compound, case, method, remark, result
"breaking of the Si-N bond in a cluster model of SiCN, SiF3-NHSi(CH3)3, by HF with H3O⁺ participation in the aqueous phase", associative route in 1 M pre-associated etchant with 3 extra explicit solvent waters, ωB97M-V/SMD//B3LYP-D4, this method missed its lab check, "Gibbs energy of the reactant complex relative to the separated reactants (25 °C) 32.0 kJ/mol; Gibbs energy of the intermediate relative to the separated reactants (adduct, 25 °C) -36.1 kJ/mol; Gibbs energy of the second transition state relative to the separated reactants (Si-N breaks, 25 °C) 22.9 kJ/mol; Gibbs energy of the product complex relative to the separated reactants (25 °C) -78.4 kJ/mol"
aqueous-phase scission of the germanium–oxygen bond in Ge(SiH3)3-OH (a molecular model for SiGe) by H2O2 (whose oxygen–oxygen bond stays intact), "direct mechanism with no adduct intermediate, 3 additional explicit waters, etchant concentration 1 mol/L", LC-ωPBE-D3(BJ)/SMD//B3LYP-D4, this method missed its lab check, "Gibbs energy of the reactant complex relative to the separated reactants (25 °C) 21.1 kJ/mol; Gibbs energy of the transition state relative to the separated reactants (Ge-O forms, Ge-O breaks and 4 H transfers, 25 °C) 101.8 kJ/mol; Gibbs energy of the product complex relative to the separated reactants (25 °C) 20.1 kJ/mol"
Ge–Ge bond rupture on H₂O attack in aqueous medium (germanium represented by the cluster Ge(OH)F2–GeH3), "associative route in pure H₂O, 3 explicit waters in addition to the reactants", ωB97M-V/SMD//B3LYP-D4, this method missed its lab check, "Gibbs energy of the reactant complex relative to the separated reactants (25 °C) 22.1 kJ/mol; Gibbs energy of the first transition state relative to the separated reactants (Ge-O forms and H transfer, 25 °C) 51.5 kJ/mol; Gibbs energy of the first intermediate relative to the separated reactants (adduct, 25 °C) 33.1 kJ/mol; Gibbs energy of the second transition state relative to the separated reactants (Ge-Ge breaks, 25 °C) 179.9 kJ/mol; Gibbs energy of the second intermediate relative to the separated reactants (with the bond broken and a new group on the center, 25 °C) 178.5 kJ/mol; Gibbs energy of the product complex relative to the separated reactants (25 °C) 24.3 kJ/mol"
Si–O bond cleavage in SiF3-OAl(OH)2(H2O) (aluminum silicate cluster model) by HF2⁻ in aqueous solution, "with 3 extra explicit water molecules and 1 M etchant, via an associative route", r2SCAN-D4/SMD//B3LYP-D4, "this method missed its lab check; includes the metal's uptake of water; the metal may hold too few waters; forms with a further bridge, which can be much lower, were left out", "Gibbs energy of the reactant complex relative to the separated reactants (25 °C) -30.0 kJ/mol; Gibbs energy of the first transition state relative to the separated reactants (Si-F forms, 25 °C) -15.0 kJ/mol; Gibbs energy of the first intermediate relative to the separated reactants (adduct, 25 °C) -40.4 kJ/mol; Gibbs energy of the second intermediate relative to the separated reactants (adduct, 25 °C) -35.6 kJ/mol; Gibbs energy of the third transition state relative to the separated reactants (Si-F forms and 2 H transfers, 25 °C) -14.5 kJ/mol; Gibbs energy of the third intermediate relative to the separated reactants (adduct, 25 °C) -63.6 kJ/mol"
"Si–Br bond-breaking reaction of Si(SiH3)3–Br, a cluster model for Si following halogen-based etching, with OH⁻(aq)", "direct mechanism with no adduct intermediate, 2 additional explicit waters, etchant concentration 1 mol/L", ωB97M-V/SMD//B3LYP-D4, this method missed its lab check, Gibbs energy of the reactant complex relative to the separated reactants (25 °C) 29.8 kJ/mol; Gibbs energy of the product complex relative to the separated reactants (25 °C) -97.0 kJ/mol
"Ti(OH)3-NH2 + H3PO4 reaction in water (Ti–N cleavage, cluster model of an oxidized Ti nitride surface)", "explicit solvation by 3 further H2O, 1 mol dm⁻³ etchant, mechanism in which the metal first coordinates the new ligand", r2SCAN-D4/SMD//B3LYP-D4, this method missed its lab check; includes the metal's uptake of water; the metal may hold too few waters, "Gibbs energy of the reactant complex relative to the separated reactants (25 °C) -37.5 kJ/mol; Gibbs energy of the intermediate relative to the separated reactants (with the bond whole and a new group other than water on the metal, 25 °C) -68.2 kJ/mol; Gibbs energy of the second transition state relative to the separated reactants (Ti-N breaks and H transfer, 25 °C) -22.3 kJ/mol; Gibbs energy of the product complex relative to the separated reactants (25 °C) -80.2 kJ/mol"
aqueous-phase H2O2/HCl oxidation of the Si–Si bond in a SiHF2-SiH3 cluster representing silicon, stepwise oxidation by 1 molar preassociated etchant with 3 added explicit waters, DLPNO-CCSD(T)/CBS//B3LYP-D4 plus ωB97M-V/SMD solvation, this method missed its lab check, "Gibbs energy of the reactant complex relative to the separated reactants (25 °C) 22.7 kJ/mol; Gibbs energy of the intermediate relative to the separated reactants (adduct, 25 °C) 55.5 kJ/mol; Gibbs energy of the second transition state relative to the separated reactants (2 Si-O bonds form, Si-Si breaks, O-O breaks and H transfer, 25 °C) 78.0 kJ/mol; Gibbs energy of the product complex relative to the separated reactants (25 °C) -549.0 kJ/mol"
H3PO4-induced splitting of Ti(OH)3-OTi(OH)3 (TiO2 model cluster) at its Ti–O bond under aqueous conditions, "explicit solvation by 4 further H2O, 1 mol dm⁻³ etchant, mechanism in which the metal first coordinates the new ligand", LC-ωPBE-D3(BJ)/SMD//B3LYP-D4, "this method missed its lab check; includes the metal's uptake of water; the metal may hold too few waters; forms with a further bridge, which can be much lower, were left out", "Gibbs energy of the reactant complex relative to the separated reactants (25 °C) -27.9 kJ/mol; Gibbs energy of the first transition state relative to the separated reactants (Ti-O forms, 25 °C) -15.3 kJ/mol; Gibbs energy of the intermediate relative to the separated reactants (with the bond whole and a new group other than water on the metal, 25 °C) -39.2 kJ/mol; Gibbs energy of the second transition state relative to the separated reactants (Ti-O breaks, 25 °C) 4.7 kJ/mol; Gibbs energy of the product complex relative to the separated reactants (25 °C) -8.9 kJ/mol"
"aqueous oxidation of the Si-Ge bond of Si(OH)-Ge at a corner of a ten-atom cage cut from silicon and capped with H, as on a (111) face, with Si elsewhere (a cluster model of SiGe) by peracetic acid", "microsolvated by 3 additional H2O, c(etchant) = 1 mol/L, oxidation in multiple steps", LC-ωPBE-D3(BJ)/SMD//B3LYP-D4, this method missed its lab check, "Gibbs energy of the reactant complex relative to the separated reactants (25 °C) 13.8 kJ/mol; Gibbs energy of the first transition state relative to the separated reactants (Si-O forms and H transfer, 25 °C) 76.7 kJ/mol; Gibbs energy of the intermediate relative to the separated reactants (adduct, 25 °C) 75.1 kJ/mol; Gibbs energy of the second transition state relative to the separated reactants (Ge-O forms, Si-Ge breaks and O-O breaks, 25 °C) 108.6 kJ/mol; Gibbs energy of the product complex relative to the separated reactants (25 °C) -416.7 kJ/mol"
Si-O bond-breaking step in wet etching of low-k SiCOH (modeled by the Si(CH3)(OH)2-OSiH3 cluster) by aqueous HF2⁻, "no additional explicit waters, 1 M etchant, associative pathway", ωB97M-V/SMD//B3LYP-D4, "this method missed its lab check; with so few waters the separated reactants lie too high, so the etchant seems too reactive", "Gibbs energy of the reactant complex relative to the separated reactants (25 °C) -5.6 kJ/mol; Gibbs energy of the first transition state relative to the separated reactants (Si-F forms, 25 °C) 37.2 kJ/mol; Gibbs energy of the intermediate relative to the separated reactants (adduct, 25 °C) 27.2 kJ/mol; Gibbs energy of the second transition state relative to the separated reactants (Si-O breaks, 25 °C) 37.1 kJ/mol; Gibbs energy of the product complex relative to the separated reactants (25 °C) -0.4 kJ/mol"
Si-Si oxidation in the SiH(SiH3)2-SiH3 silicon cluster model by H2O2(aq), "microsolvated by 4 additional H2O, c(etchant) = 1 mol/L, oxidation in multiple steps", PBE0-D3(BJ)/SMD//B3LYP-D4, this method missed its lab check, "Gibbs energy of the reactant complex relative to the separated reactants (25 °C) 31.7 kJ/mol; Gibbs energy of the intermediate relative to the separated reactants (with the bond whole, 25 °C) 96.1 kJ/mol; Gibbs energy of the second transition state relative to the separated reactants (Si-O forms, Si-Si breaks, O-O breaks and 2 H transfers, 25 °C) 120.0 kJ/mol; Gibbs energy of the product complex relative to the separated reactants (25 °C) -429.0 kJ/mol"
"aqueous cleavage of the In-O bond of In(OH)2(H2O)-OZn(OH)(H2O)2 (a cluster model of an oxide of In, Ga, Zn or Sn, such as IGZO or ITO) by acid hydrolysis with H3O⁺", "extra explicit H2O: 3, etchant: 1 mol/L, reaction type: hydrolysis", PBE0-D3(BJ)/SMD//B3LYP-D4, "this method missed its lab check; includes the metal's uptake of water; the metal may hold too few waters; forms with a further bridge, which can be much lower, were left out", "Gibbs energy of the reactant complex relative to the separated reactants (25 °C) -41.4 kJ/mol; Gibbs energy of the transition state relative to the separated reactants (In-O breaks and H transfer, 25 °C) -10.8 kJ/mol"